RPA@r2SCAN gives Zr2Pd4HgAu (space group Cmmm) an energy of mixing ΔE_mix (reference states: ZrPd2Au and ZrPd2Hg, both in space group I4/mmm) of -9.218 meV/atom.